Simulation summary

GaN (#186) (wurtzite, equibiaxial tensile strain in the (11-20) plane, out-of-plane stress relaxed) was studied in r2SCAN, where its length of the most stretched Ga–N bond at 0% biaxial strain equals 1.955 Å, its length of the most stretched Ga–N bond at 0.8% biaxial strain equals 1.966 Å, its length of the most stretched Ga–N bond at 2% biaxial strain equals 1.984 Å, its length of the most stretched Ga–N bond at 4% biaxial strain equals 2.017 Å, its length of the most stretched Ga–N bond at 6% biaxial strain equals 2.054 Å and its length of the most stretched Ga–N bond at 8% biaxial strain equals 2.095 Å.